First-principles data

Crystal & Symmetry & Method & ⟨d$_{NN}$⟩ (P site, 2-fold coordination) [Å] \\
\hline
Cs$_{2}$CdPH & No. 11 & DFT-r2SCAN & 2.528 \\
In2AlPN4 & Pm & DFT-r2SCAN & 1.610 \\